crystal & space group & case & theory & remark & result \\
\hline
titanium aluminum carbide (Ti$_2$AlC) & P6$_3$/mmc & MAX phase, shear on the (10-10) plane in the [-12-10] direction, all other stress components relaxed & PBEsol & - & shear stress based on instantaneous area at a shear strain γ of 20% 18.6 GPa; shear stress based on instantaneous area at a shear strain γ of 21% 18.5 GPa; shear stress based on instantaneous area at a shear strain γ of 22.8% 18.1 GPa; shear stress based on instantaneous area at a shear strain γ of 24.5% 17.0 GPa \\
vanadium silicide (VSi$_2$) & P6$_2$22 & C40-type structure, fully relaxed shear deformation in the (0001)[-12-10] system & PBEsol & - & shear stress based on instantaneous area at a shear strain γ of 19.2% 22.9 GPa; shear stress based on instantaneous area at a shear strain γ of 20% 22.9 GPa; shear stress based on instantaneous area at a shear strain γ of 21% 22.8 GPa; shear stress based on instantaneous area at a shear strain γ of 24.5% 9.19 GPa \\
CoSi2 & Fm-3m & fluorite-type structure, in shear on (111) along [1-10], other stresses relaxed & PBEsol & - & shear stress based on instantaneous area at a shear strain γ of 1.4% 0.84 GPa; shear stress based on instantaneous area at a shear strain γ of 3.5% 2.08 GPa; shear stress based on instantaneous area at a shear strain γ of 7% 4.01 GPa; shear stress based on instantaneous area at a shear strain γ of 10.5% 5.61 GPa \\
calcium oxide (CaO) & Fm-3m & sheared along [1-10] on (110), cell otherwise free to relax & r2SCAN & - & shear stress based on instantaneous area at a shear strain γ of 1.4% 1.20 GPa; shear stress based on instantaneous area at a shear strain γ of 3.5% 2.96 GPa; shear stress based on instantaneous area at a shear strain γ of 7% 5.69 GPa; shear stress based on instantaneous area at a shear strain γ of 10.5% 8.04 GPa \\
Co & P6$_3$/mmc & sheared along [-1-123] on (11-22), cell otherwise free to relax & PBEsol & - & shear stress based on instantaneous area at a shear strain γ of 1.4% 1.96 GPa; shear stress based on instantaneous area at a shear strain γ of 3.5% 4.82 GPa; shear stress based on instantaneous area at a shear strain γ of 7% 8.94 GPa; shear stress based on instantaneous area at a shear strain γ of 10.5% 11.8 GPa; shear stress based on instantaneous area at a shear strain γ of 12.2% 12.5 GPa; shear stress based on instantaneous area at a shear strain γ of 14% 12.7 GPa \\
W & Pm-3n & A15-type structure, fully relaxed shear deformation in the (001)[010] system & PBEsol & - & shear stress based on instantaneous area at a shear strain γ of 42% 22.2 GPa \\
indium arsenide (InAs) & F-43m & sheared along [1-10] on (111), cell otherwise free to relax & RPBE & - & shear stress based on instantaneous area at a shear strain γ of 36.8% 3.74 GPa; shear stress based on instantaneous area at a shear strain γ of 38.5% 3.54 GPa \\
ruthenium silicide (RuSi) & Pm-3m & sheared along [001] on (110), cell otherwise free to relax & RPBE & past the first instability in r2SCAN & shear stress based on instantaneous area at a shear strain γ of 14% 10.7 GPa; shear stress based on instantaneous area at a shear strain γ of 17.5% 12.5 GPa; shear stress based on instantaneous area at a shear strain γ of 21% 13.6 GPa; shear stress based on instantaneous area at a shear strain γ of 24.5% 14.2 GPa; shear stress based on instantaneous area at a shear strain γ of 28% 14.4 GPa; shear stress based on instantaneous area at a shear strain γ of 31.5% 14.4 GPa \\
gallium arsenide (GaAs) & F-43m & ordered alloy formed by replacing 1 out of every 8 Ga atoms with Mn, Ga$_7$MnAs$_8$ (F-43m), uncharged cell, pure shear stress on (111) along [11-2], other stresses zero & r2SCAN & - & shear stress based on instantaneous area at a shear strain γ of 1.4% 0.41 GPa; shear stress based on instantaneous area at a shear strain γ of 3.5% 0.96 GPa; shear stress based on instantaneous area at a shear strain γ of 7% 1.80 GPa; shear stress based on instantaneous area at a shear strain γ of 10.5% 2.56 GPa; shear stress based on instantaneous area at a shear strain γ of 14% 3.27 GPa; shear stress based on instantaneous area at a shear strain γ of 17.5% 3.89 GPa \\
zinc sulfide (ZnS) & F-43m & sheared along [11-2] on (111), cell otherwise free to relax & r2SCAN & - & shear stress based on instantaneous area at a shear strain γ of 1.4% 0.36 GPa; shear stress based on instantaneous area at a shear strain γ of 3.5% 0.88 GPa; shear stress based on instantaneous area at a shear strain γ of 7% 1.66 GPa; shear stress based on instantaneous area at a shear strain γ of 10.5% 2.32 GPa; shear stress based on instantaneous area at a shear strain γ of 14% 2.90 GPa; shear stress based on instantaneous area at a shear strain γ of 17.5% 3.37 GPa \\
Ru & Fm-3m & relaxed (111)[11-2] shear, constant hydrostatic P = 4 GPa, stress and strain measured from the pressurized state & RPBE & past the first instability in r2SCAN & shear stress based on instantaneous area at a shear strain γ of 10.5% 14.6 GPa; shear stress based on instantaneous area at a shear strain γ of 14% 18.4 GPa; shear stress based on instantaneous area at a shear strain γ of 17.5% 21.1 GPa; shear stress based on instantaneous area at a shear strain γ of 21% 22.2 GPa; shear stress based on instantaneous area at a shear strain γ of 24.5% 21.4 GPa \\
beryllium selenide (BeSe) & F-43m & sheared along [11-2] on (111), cell otherwise free to relax & PBEsol & - & shear stress based on instantaneous area at a shear strain γ of 1.4% 0.62 GPa; shear stress based on instantaneous area at a shear strain γ of 3.5% 1.49 GPa; shear stress based on instantaneous area at a shear strain γ of 7% 2.80 GPa; shear stress based on instantaneous area at a shear strain γ of 10.5% 3.93 GPa; shear stress based on instantaneous area at a shear strain γ of 14% 4.89 GPa; shear stress based on instantaneous area at a shear strain γ of 17.5% 5.69 GPa \\
Si2N2O & Cmc21 & sinoite structure, axes c < b < a, in shear on (001) along [110], other stresses relaxed & RPBE & - & shear stress based on instantaneous area at a shear strain γ of 1.4% 1.00 GPa; shear stress based on instantaneous area at a shear strain γ of 3.5% 2.48 GPa; shear stress based on instantaneous area at a shear strain γ of 7% 4.95 GPa; shear stress based on instantaneous area at a shear strain γ of 10.5% 7.38 GPa; shear stress based on instantaneous area at a shear strain γ of 14% 9.74 GPa; shear stress based on instantaneous area at a shear strain γ of 17.5% 12.0 GPa \\
molybdenum silicide (Mo$_3$Si) & Pm-3n & Cr$_3$Si-type, (001)[010] shear, other stress components relaxed & r2SCAN & past the first instability in r2SCAN & shear stress based on instantaneous area at a shear strain γ of 31.5% 23.8 GPa; shear stress based on instantaneous area at a shear strain γ of 35% 24.1 GPa; shear stress based on instantaneous area at a shear strain γ of 38.5% 23.8 GPa; shear stress based on instantaneous area at a shear strain γ of 42% 22.8 GPa \\
ScN & Fm-3m & in shear on (111) along [11-2], other stresses relaxed & r2SCAN & - & shear stress based on instantaneous area at a shear strain γ of 1.4% 2.27 GPa; shear stress based on instantaneous area at a shear strain γ of 3.5% 5.73 GPa; shear stress based on instantaneous area at a shear strain γ of 7% 11.5 GPa \\
WSe2 & P63/mmc & 2H polytype, in shear on (0001) along [1-100], other stresses relaxed & r2SCAN+rVV10 & - & shear stress based on instantaneous area at a shear strain γ of 1.4% 0.21 GPa; shear stress based on instantaneous area at a shear strain γ of 2.4% 0.37 GPa; shear stress based on instantaneous area at a shear strain γ of 3% 0.42 GPa; shear stress based on instantaneous area at a shear strain γ of 3.5% 0.49 GPa; shear stress based on instantaneous area at a shear strain γ of 4.4% 0.55 GPa; shear stress based on instantaneous area at a shear strain γ of 5.2% 0.58 GPa \\